{"compound": "V3GeN", "space_group": "Cmcm", "system": "(110) surface, 8.6 Å film", "method": "PBEsol", "surface energy [J/m2]": 2.6}
{"compound": "2H-aluminum monophosphide", "system": "(112̄0) facet, thickness t = 11.7 Å", "method": "PET-OMAD-S+D3(BJ) (machine-learned potential)", "surface energy [J/m2]": 1.2}
{"compound": "CdHgS2", "space_group": "P3m1", "system": "(11-20) surface, 4.2 Å film", "method": "HSE06@PBE", "ionization energy [eV]": 6.6}
{"compound": "Si₄GeC₃", "space_group": "#1", "method": "PBEsol", "mean interatomic distance between carbon and its 4 nearest neighbouring atoms [Å]": 1.895}
{"compound": "InGaAlAs3", "space_group": "P3m1", "system": "(11-20) surface, 8.2 Å film", "method": "PBEsol+D3", "calculated Eg^dir [eV]": 1.294}
{"compound": "ordered W₀.₅Mo₀.₅", "space_group": "#12", "method": "EAM (force field)", "average volume per atom [Å^3/atom]": 16}
{"compound": "PbSi₃O₈", "space_group": "#5", "system": "neutral Fᵢ center, supercell of 24 atoms", "method": "HSE06", "calculated maximum gap around the Fermi energy [eV]": 3.412, "calculated E_gap (HOMO-LUMO) [eV]": 2.743, "M_tot per cell [μ_B]": 1, "maximum spin magnetic moment on a single atom [μ_B]": 0.583}
{"compound": "BiSbI₆", "space_group": "#146", "method": "PBEsol+D3(BJ)", "harmonic mean of the directional hole effective masses [m_e]": 1.232}
{"compound": "ordered Ge₁.₅Sn₀.₅SiN₄", "space_group": "#6", "method": "HSE06", "calculated band gap Eg [eV]": 3.7}
{"compound": "Zn₆SeTe₅", "space_group": "#1", "method": "PBEsol", "calculated band gap Eg [eV]": 1.1}
{"compound": "SrCa4S5", "space_group": "R-3m", "system": "(11-20) surface, 8.1 Å film", "method": "PBEsol", "surface energy [J/m2]": 0.9}
{"compound": "LuIn₂GaO₆", "space_group": "#146", "system": "N_O center (site 1 of 2), sublattice concentration 1/24", "method": "r2SCAN", "calculated E_gap (HOMO-LUMO) [eV]": 1.462}